Simulation summary

With PET-MAD-S 1.6 (machine-learned potential), we obtain for BrCs2F2I3 [#107] an average volume per atom of 37.7 A^3/atom.

With OFR2, we obtain for a Ga-on-In substitution (GaIn) (site 2 of 2) in Br3InK [#147] (1 in 8) (remark: doubtful: it includes the strain energy of another functional's geometry) a substitution energy of 0.18 eV.